anatase TiO2:Nd,H (1 Nd replacing Ti, 1 interstitial H, 8-formula-unit cell), most stable of the configurations tested, unstressed, P1 space group, axes in the ideal anatase setting with a ≤ b by DFT (LDA) (remark: not checked against measurements; the cell is polar, so this may be a frozen ferroelectric's response; includes local shifts around the defects) -> ionic polarization P_ion (nominal charges) 7.0 μC/cm²
dissociative electron capture by gaseous HNiPr2 to give (CH3)2CHNHC(CH3)2 + H⁻, parent molecule: diisopropylamine by r²SCAN-D4//ωB97X-D3(BJ) (remark: not checked against measurements) -> minimum energy thermochemically required for the reaction at 0 K 2.85 eV
the reaction SiH3SiHSiH3* → SiH3SiH* + SiH3* on Si-terminated Mo3Si(110) by r²SCAN+rVV10//rev-vdW-DF2 (remark: not checked against measurements; an adsorbate has partly split) -> ΔrE for separately adsorbed species -0.92 eV
the gas-phase reaction AuMe(C2H4) → AuMe + C2H4 by a collision-limit estimate on CCSD(T)//PBE0-D3(BJ) (remark: not checked against measurements) -> upper bound on log10(k∞/s⁻¹) at 200 °C 5.1, upper bound on log10(k∞/s⁻¹) at 300 °C 7.2, upper bound on log10(k∞/s⁻¹) at 400 °C 8.6
Al1 Ru1 (Pm-3m), Nb substitutional on Al by DFT (PBEsol) (remark: not checked against measurements) -> formation energy relative to the most stable Nb site in the extreme Ru-rich limit, where a native defect has zero formation energy 0.00 eV, formation energy relative to the most stable Nb site in the extreme Al-rich limit, where a native defect has zero formation energy 0.00 eV, ΔEf relative to the most stable Nb site (midpoint chemical potentials) 0.00 eV
free-standing (001) slab of polar orthorhombic (Pca21) HfO2 with 6 cation layers, NH-for-O substitution on both sides, 2 per side per 26 Å² cell, polar c-axis, sides named by the as-cut polarization direction by r²SCAN on r²SCAN+rVV10 geometries (remark: not checked against measurements) -> energy of the parent bulk crystal relative to the bulk monoclinic (P21/c) phase 61.7 meV per cation
amorphous SiO2 with 4.1 OH per nm², reaction O-H* + SiMe2(NMe2)2 → O-SiMe2(NMe2)* + HNMe2 (first ligand exchange), 1.45 nm² cell by ωB97M-V//r²SCAN+rVV10 (remark: not checked against measurements; one patch of a glass that a learned potential made; other bonds change too) -> energy of the separated products relative to the separated reactants -0.88 eV, reaction energy ΔE, separated reactants → adsorbed products (before desorption) -1.85 eV, energy of desorption of the gaseous product 0.97 eV
Ni2Si (Pnma), Co on Si's site by DFT (PBEsol) (remark: not checked against measurements) -> formation energy relative to the most stable Co site in the extreme Ni-rich limit, where a native defect has zero formation energy 0.49 eV, formation energy relative to the most stable Co site in the extreme Si-rich limit, where a native defect has zero formation energy 3.75 eV, ΔEf relative to the most stable Co site (midpoint chemical potentials) 2.12 eV
AlH3Cl(a) + MoCl3(a) → MoHCl3(a) + AlH2Cl(a) on a Mo(110) surface by optB88-vdW//rev-vdW-DF2 (remark: this method puts whole depositions too far uphill; a bond is so stretched that an adsorbate may be little more than its pieces) -> ΔrE for separately adsorbed species -1.03 eV
Nb(110) with 3.3 Cl/nm² on the terrace, etch step *NbOCl2 + *Cl → NbOCl3(g) (the Nb is an adatom, and takes Cl from the terrace), 1.23 nm^2 surface supercell by rev-vdW-DF2//r²SCAN+rVV10 (remark: not checked against measurements) -> ΔE_des of the gaseous product 4.32 eV, energy to desorb the gaseous product from its lowest-energy adsorbed form found 4.76 eV
hydrogenated amorphous silicon carbide (SiC:H) with 42% H (modelled as Si40C44H60), reaction Si-H + H2O → Si-OH + H2 of one molecule with one Si-H bond, at one 1.49 Å bond picked for a low product, with the attacked Si bonded to 1 H and 3 C, and the leaving H to 1 Si, at the transition state by r²SCAN+rVV10 (remark: the glass is a bond-switching model) -> imaginary vibrational frequency with the remaining glass atoms frozen 877 cm-1, Si–H distance for the scissile bond (attacked to departing atom) 1.74 Å, distance from the molecule-derived O to the attacked Si site 1.92 Å, separation of the migrating hydrogen from the molecule-derived oxygen 1.09 Å, r(H···H) between the transferring and leaving atoms 1.18 Å
otherwise H-covered GaN(0001), reaction NH2* + H* → NH3(g) (recombinative desorption) at two neighbouring top atoms (In-NH2 and Ga-H), H on three top atoms in four, 1.05 nm² cell by RPBE//r²SCAN+rVV10 (remark: not checked against measurements; the surface rearranged as it relaxed) -> reaction energy with products at infinite separation 1.14 eV, reaction energy to the adsorbed products, before desorption 0.04 eV, energy of desorption of the gaseous product 1.10 eV